DFT results

One impact of a neutral 25 eV O atom on SiO2 (amorphous, 1.4 free OH/nm²) (incident along the normal, aimed at a point 0.1 Å from the highest Si atom, on a line that passes 1.28 Å from O at the top and 1.96 Å from H 0.1 Å above the top, slab at 0 K) was studied in DFT (r2SCAN) (remark: not checked against measurements; one trajectory, not a mean; a learned potential made the glass), where its lasting energy change (of the relaxed slab and whatever left it, at rest, over the untouched slab and the free projectile) equals 2.73 eV.

Within DFT (r2SCAN), one impact of a neutral 25 eV Ar atom on fluorinated (-111) surface of monoclinic HfO2, carrying 18.3 F per nm², after 4.6 exchanges per nm², each of an O for 2 F (polar angle 0°, aim 0.1 Å from highest Hf, trajectory clearing an F at 1.2 Å above the top by 1.35 Å and an F at 1.0 Å above the top by 1.67 Å, T_slab = 0 K) (remark: not checked against measurements; one trajectory, not a mean) is found to have a lasting energy change (of the relaxed slab and whatever left it, at rest, over the untouched slab and the free projectile) of 1.65 eV.